Calculated properties

DFT (r2SCAN) gives a Zn atom (neighbours O at 1.97, 2.05, 2.12 and 2.15 Å; H at 1.70 Å; nearest metal Ga at 2.87 Å; 1.7 Å from the defect) at interstitial H (charge -1; as H on metal; nearest metals Zn at 1.7 Å, Ga at 1.9 Å, In at 3.0 Å, In at 3.3 Å and Zn at 3.4 Å) in amorphous InGaZnO4 (remark: not checked against measurements; a learned potential made the glass; usually not the lowest form at this charge; without the cell's charged background, about 0.2 eV higher per unit of positive charge; with the core hole its sign may differ) an initial-state Zn 1s binding energy relative to the average for zinc in the defect-free film of -0.20 eV and an initial-state zinc 1s core-electron binding energy minus that of the same atom without the defect of -0.30 eV.
DFT (r2SCAN) predicts that a Zn atom (bonded to 5 O; 3.86 Å from the defect) at an O vacancy holding one H (charge -1; as H on metal; the missing O was bonded to 1 In, 1 Ga and 2 Zn; nearest metals Zn at 2.0 Å, Ga at 2.0 Å, In at 2.1 Å, Zn at 2.3 Å and Zn at 3.4 Å) in a-InGaZnO (In:Ga:Zn = 1:1:2) (remark: not checked against measurements; a learned potential made the glass; it may ionize in a larger cell; metals trap two of the electrons, and in HSE06 such forms are almost never as stable as charge +1; without the cell's charged background, about 0.2 eV higher per unit of positive charge; with the core hole its sign may differ) has an initial-state Zn 1s binding energy relative to the average for zinc in the defect-free film of -0.15 eV and an initial-state zinc 1s core-electron binding energy minus that of the same atom without the defect of 0.05 eV.
DFT (r2SCAN) predicts that a Zn atom (bonded to 4 O; 2.36 Å from the defect) at interstitial H (charge +1; as a hydroxyl; nearest metals Zn at 2.3 Å, Zn at 2.4 Å, Zn at 2.4 Å, Zn at 2.6 Å and Zn at 2.6 Å) in non-crystalline In-Zn oxide of metal composition In:Zn = 1:3 (remark: not checked against measurements; a learned potential made the glass; without the cell's charged background, about 0.2 eV higher per unit of positive charge; with the core hole its sign may differ) has an initial-state Zn 1s binding energy relative to the average for zinc in the defect-free film of 0.02 eV and an initial-state zinc 1s core-electron binding energy minus that of the same atom without the defect of 0.17 eV.